Computed values

At the PBE level, Hf₂O₉Pb₃Sn in P4mm, no. 99 shows a CBM effective mass of 0.33 m_0.
According to vdW-DF-C09, cubic perovskite PbSnO3 in Pm-3m (-1% uniaxial strain along [001]) has a CBM effective mass of 0.23 m_0.